Simulation summary

| Crystal | Space group | Functional | Result |
|---|---|---|---|
| HfZrFeSi2 | C2/m | DFT (r2SCAN) | elastic constant C44 115 GPa; elastic constant C55 102 GPa; elastic constant C66 118 GPa; elastic constant C15 -11.0 GPa; elastic constant C25 8.5 GPa; elastic constant C35 7.6 GPa |
| Al7Ni5Y | No. 44 | DFT (r2SCAN) | elastic constant C44 81.2 GPa; elastic constant C55 75.3 GPa; elastic constant C66 82.8 GPa |
| C8H19AlCl2N2 | No. 4 | r2SCAN+rVV10 | elastic constant C44 8.2 GPa; elastic constant C55 4.0 GPa; elastic constant C66 3.9 GPa; elastic constant C15 -0.8 GPa; elastic constant C25 -0.9 GPa; elastic constant C35 -0.2 GPa |
| Al2Au3Cu3 | No. 47 | DFT (r2SCAN) | elastic constant C44 71.3 GPa; elastic constant C55 72.1 GPa; elastic constant C66 26.8 GPa |
| Pd2MgTe | No. 123 | DFT (r2SCAN) | elastic constant C11 140 GPa; elastic constant C12 84.4 GPa; elastic constant C13 94.2 GPa; elastic constant C33 155 GPa; elastic constant C44 27.0 GPa; elastic constant C66 39.2 GPa |
| In2Pd9Sc | No. 123 | DFT (r2SCAN) | elastic constant C11 192 GPa; elastic constant C12 144 GPa; elastic constant C13 144 GPa; elastic constant C33 189 GPa; elastic constant C44 77.2 GPa; elastic constant C66 75.6 GPa |
| Pt4PdCoFe2 | No. 99 | DFT (r2SCAN) | elastic constant C11 400 GPa; elastic constant C12 96.8 GPa; elastic constant C13 173 GPa; elastic constant C33 306 GPa; elastic constant C44 98.9 GPa; elastic constant C66 44.6 GPa |
| GaZn4Ca5 | No. 123 | DFT (r2SCAN) | elastic constant C11 55.2 GPa; elastic constant C12 30.3 GPa; elastic constant C13 27.4 GPa; elastic constant C33 58.2 GPa; elastic constant C44 36.2 GPa; elastic constant C66 36.4 GPa |